Computed values

At the HSE06 ΔSCF on r²SCAN+rVV10 geometries level, a surface Zr atom (bonded to 6 O, and to Cl of the adsorbate; 1.2 Å below the adsorbate-free surface's top heavy atom) beside the adsorbed product of the step O-H* + TaCl5 → O-TaCl4* + HCl on hydroxylated monoclinic ZrO2(-111), with 4.5 bridging OH per nm² (coverage 0.75 per nm²) (remark: its lab check passed, but had no case like this; its calibration, in a metal, may not carry over; the product may have lower forms; less sure for a transition metal in a compound) shows a core-level Zr 3d5/2 binding energy (from the vacuum level of the adsorbate-free surface, calibrated to one measured line) of 186.47 eV.